Computed values

Within RPBE ΔSCF on r2SCAN+rVV10 geometries, a C atom (bonded to H, O and C, and to Ru of the surface) of intact adsorbed benzaldehyde on bare (0001)-oriented ruthenium surface (adsorbed at an areal density of 0.99/nm²) (remark: not checked against measurements) is found to have a core-level C 1s binding-energy shift (relative to C bonded to H, O and C in gaseous benzaldehyde, after adding the adsorbate-free surface's work function) of -2.88 eV.
Within RPBE + transition-state theory with a kT/h prefactor, ordinary Ge–Ge bond in the vicinity of the Ge(001)/GeO2 interface (1.1 Å into the Ge from interface 1, total charge 0, reaction: Ge-Ge + H2 → Ge-H + H-Ge) (remark: one path at one site in one model; not checked against measurements) is found to have a log10 of the zero-point-corrected reverse rate per second (at 125 °C) of -3.4 and a log10 of the zero-point-corrected reverse rate per second (at 400 °C) of 3.5.
Mo adlayer on the Si-terminated Mo5Si3(110) surface (in-plane cell area 1.01 nm²) was studied in rev-vdW-DF2 (remark: not checked against measurements), where its mean formation energy per adsorbate (1.0 per nm², against Mo(s)) equals 1.62 eV, its mean formation energy per adsorbate (14.9 per nm², against Mo(s)) equals 0.57 eV and its mean formation energy per adsorbate (17.9 per nm², against Mo(s)) equals 0.72 eV.
Within DFT (r2SCAN), an O atom (bonded to 2 In and 2 Zn; 3.41 Å from the defect) at interstitial H (charge +1; as a hydroxyl; nearest metals Zn at 2.5 Å, In at 2.8 Å, In at 2.8 Å, Ga at 3.0 Å and In at 3.1 Å) in amorphous InGaZnO4 quenched at 270 K/ps (remark: not checked against measurements; a learned potential made the glass; without the cell's charged background, about 0.2 eV higher per unit of positive charge; with the core hole its sign may differ) is found to have an initial-state O 1s binding-energy shift (relative to its element's mean in the defect-free film) of -0.18 eV and an initial-state O 1s binding-energy shift (relative to the same atom without the defect) of 0.08 eV.
a ferroelectric Pca2_1 Hf0.5Zr0.5O2(001) film sandwiched between Ti-terminated TiN(111) electrodes under short-circuit conditions (thickness 8 cation planes, ordered alloy, NaCl-type TiN strained to the film, abrupt single-domain model, cubic fluorite as the polarization reference, top interface with 1/2 additional F per outermost cation, polarization up (toward the top)) was studied in r2SCAN+rVV10 (remark: not checked against measurements), where its out-of-plane zero-field polarization of the structure in the film's middle (counted from cubic fluorite) equals 52.9 μC/cm², its out-of-plane strain in the film's middle (relative to the bulk at the same in-plane lattice) equals 0.0 % and its mean out-of-plane polar cation-anion offset in the bulk equals 0.29 Å.
H2F3⁻ attack on a GeH2(SiH3)-SiH3 cluster representing SiGe with Ge–Si bond rupture in aqueous medium (with 3 extra water molecules treated explicitly, 1 mol L⁻¹ etchant, direct pathway involving no adduct) was studied in r2SCAN-D4/SMD//B3LYP-D4 (remark: this method missed its lab check), where its Gibbs energy of the reactant complex relative to the separated reactants (25 °C) equals 30.9 kJ/mol, its Gibbs energy of the transition state relative to the separated reactants (Ge-F forms, Ge-Si breaks and 2 H transfers, 25 °C) equals 160.7 kJ/mol and its Gibbs energy of the product complex relative to the separated reactants (25 °C) equals 32.6 kJ/mol.
an adlayer of OH on Si-terminated TiSi(210) (axes b < c < a) (0.97 nm² cell) was studied in optB88-vdW//rev-vdW-DF2 (remark: not checked against measurements; the surface itself rearranges; lies above a mixture of thinner and denser layers in rev-vdW-DF2), where its mean formation energy per adsorbate (14.4 per nm², against H2O(g) and H2(g)) equals -0.94 eV.
Bis(cyclopentadienyl)dihydridomolybdenum adsorbed on amorphous MoO3 with 4.1 OH per nm² (a model of molybdenum's native oxide) (1.46 nm² cell) was studied in rev-vdW-DF2//r2SCAN+rVV10 (remark: not checked against measurements; one patch of a glass that a learned potential made), where its molecular adsorption energy (negative if bound) equals -1.67 eV.
Within ωB97M-V//ωB97X-D3(BJ), the gas-phase dissociative ionization e⁻ + SiCl(NHMe) → Si(NHMe) + Cl⁺ + 2 e⁻ (remark: not checked against measurements) is found to have a thermochemical threshold energy at 0 K of 17.60 eV.
the aqueous Si-N bond-breaking etch reaction between two HF molecules and the Si(NH2)2(OH)-NHSiH3 cluster model of SiN_x (extra explicit H2O: 3, etchant: 1 mol/L, preassociated, mechanism: associative) was studied in PBE0-D3(BJ)/SMD//B3LYP-D4 (remark: this method missed its lab check; in ωB97M-V/SMD it lies below a neighboring minimum, so is no barrier from that side), where its Gibbs energy of the fourth transition state relative to the separated reactants (H transfer, 25 °C) equals -65.4 kJ/mol.
a free-standing (011) film of 8 cation layers cut from polar orthorhombic (Pca21) Hf0.5Zr0.5O2 (polar axis c, Hf and Zr in alternate planes, with 1 × (O replaced by N on the positive face and H⁺ added on the negative face) per 37 Å² cell) was studied in r2SCAN+rVV10 (remark: not checked against measurements), where its spacing between cation layers 7 and 8 (counted from the polarization's positive face) equals 1.609 Å.
Within ωB97X-D3(BJ), gaseous TaCl3(OEt) (name: trichloro(ethoxo)tantalum) is found to have a Hirshfeld charge on the Ta atom of 0.60 e, a Hirshfeld charge on each Cl atom of -0.18 e, a Hirshfeld charge on the ethoxo ligand of -0.06 e, a Hirshfeld spin population on the Ta atom of 0.79, a Hirshfeld spin population on each Cl atom of 0.05 and a Hirshfeld spin population on the ethoxo ligand of 0.04.
Within HSE06 on r2SCAN geometries, an O atom (bonded to 4 Zn; 2.92 Å from the defect) at interstitial H (charge +1; as a hydroxyl; nearest metals Zn at 2.5 Å, In at 2.6 Å, In at 2.6 Å, Zn at 2.6 Å and Zn at 2.9 Å) in amorphous In-Zn oxide (In:Zn = 1:1) (remark: such values missed their lab check; a learned potential made the glass; includes a lasting rearrangement of the glass) is found to have a quadrupole coupling C_Q of ¹⁷O of -1.33 MHz.
Within r2SCAN+rVV10, the 180° domain wall on (100) in polar orthorhombic (Pca21) HfO2 (with the tetragonal pattern kept and the polar layers shifted by half a cell, strained across the polar axis by -1.5% along a and 0% along b) (remark: not checked against measurements) is found to have a wall energy of 527.3 mJ/m², a barrier for the whole wall to move one step (with oxygen staying in its cation tetrahedron) of 10.6 mJ/m², a field that removes the barrier for the whole wall to move at 0 K (with oxygen staying in its cation tetrahedron) of 1.2 MV/cm, a change in polarization across the wall (with oxygen staying in its cation tetrahedron) of 112.6 μC/cm² and an expansion across the wall of 9 pm.
An O atom (bonded to 1 In and 3 Zn; 3.33 Å from the defect) at interstitial H (charge -1; as a hydroxyl; nearest metals Zn at 2.2 Å, Zn at 2.4 Å, Zn at 2.4 Å, Zn at 2.4 Å and Zn at 2.4 Å) in amorphous In-Zn mixed oxide with a molar In-to-Zn ratio of 1:3 was studied in LAK on r2SCAN geometries (remark: such values missed their lab check; a learned potential made the glass; it may ionize in a larger cell; metals trap two of the electrons, and in HSE06 such forms are almost never as stable as charge +1), where its quadrupole coupling C_Q of ¹⁷O equals 1.35 MHz.
Within PW6B95-D3(BJ)//ωB97X-D3(BJ), the gas-phase reaction between MoOF4 and N2H4 yielding the addition product Mo(NH2NH)(OH)F4 (remark: not checked against measurements) is found to have an activation enthalpy at 298 K (from separated reactants, singlet path) of 51.0 kJ/mol.
A surface Si atom (bonded to Si and 2 Ge, and to C of the adsorbate; level with the adsorbate-free surface's top heavy atom) beside reacted C2H4 (turned into C2H5 (with H from the slab, on Si)) on Si0.5Ge0.5(100)-(2×1):H with one H per dimer atom (adsorbed at an areal density of 0.82/nm²) was studied in r2SCAN on r2SCAN+rVV10 geometries (remark: one random arrangement of the alloy; other products may be lower), where its Bader charge of Si (ground state) equals 0.95 e and its Bader charge of Si (with the core hole, counting its charge) equals -0.27 e.
Within HSE06 on r2SCAN geometries, a Ga atom (bonded to 6 O at 1.82 to 2.32 Å) in non-crystalline Ga2O3 (defect-free quenched configuration #1) (remark: such values missed their lab check; a learned potential made the glass) is found to have a quadrupole coupling C_Q of ⁷¹Ga of -25.3 MHz.
SiH3Cl adsorbed on Cl-capped silicon (100)-(2×1) surface, one Cl on each atom of the dimers (A = 1.18 nm², P = 10 Pa) was studied in transition-state theory on HSE06-D3(BJ)//r2SCAN+rVV10 (remark: not checked against measurements), where its log10 of the equilibrium fractional coverage by the intact molecule, ignoring reactions (250 °C) equals -8.9.
Within DFT-PBEsol, wurtzite Al0.67Sc0.33N with La on 8.33% of the cation sites (stress-free, one quasi-random Al28Sc16La4N48 cell, lowest unconstrained path found for polarization reversal in 48 formula units) (remark: not checked against measurements) is found to have a switching barrier of 55.5 meV per formula unit.
An O atom (bonded to 2 In and 2 Ga at 1.88 to 2.41 Å) in amorphous In-Ga-Zn oxide (In:Ga:Zn = 2:1:1) (defect-free, quenched sample 3) was studied in LAK on r2SCAN geometries (remark: such values missed their lab check; a learned potential made the glass), where its quadrupole coupling C_Q of ¹⁷O equals -3.59 MHz.
Within rev-vdW-DF2, the reaction Rh(cyclo[CH2CHCHCHCHCH])(EtCp)* → Rh(EtCp)* + cyclo[CH2CHCHCHCHCH]* on Rh(111) (remark: this method puts whole depositions too far uphill) is found to have a reaction energy (each species adsorbed separately) of -0.46 eV.
Within r2SCAN+rVV10, a C atom (in C9H24HfN3; bonded to 3 H and N; one of 3 alike) of the adsorbed product of the step O-H* + Hf(NEtMe)4 → O-Hf(NEtMe)3* + HNEtMe on OH-terminated α-cristobalite SiO2(101) bearing 4.9 single Si–OH groups per square nanometer (adsorbed at an areal density of 0.61/nm²) (remark: the product may have lower forms) is found to have a shortest bond length C-H of 1.09 Å, a longest bond length C-H of 1.10 Å, a bond length C-N of 1.46 Å and a height above the adsorbate-free surface's top heavy atom of 1.1 Å.
Within r2SCAN + Kubo-Greenwood on PBEsol geometries, chlorine atoms randomly occupying nitrogen lattice sites in cubic hafnium nitride (space group Fm-3m, #225) (12.0 defects per 100 lattice sites, i.e. 24% of the N sublattice, static lattice, directionally averaged) (remark: not checked against measurements; over 15% unsure, as the sampled cells differ; the lattice partly rebuilt itself on relaxing; a cell changed shape, which a film might not allow; not fully relaxed) is found to have a residual resistivity of 113 μΩ cm and a residual resistivity per defect concentration of 9.4 μΩ cm per % of sites.